Calculated properties

* CdMg3O4 [P-4m2], Ga substituting for Mg (site 2 of 2), 1 in 12: r2SCAN lattice parameter along the a axis 3.314 Å, lattice constant c 9.413 Å, ⟨dNN⟩ (dopant site, 4-fold coordination) 1.888 Å, relative change in volume per atom 0.476 %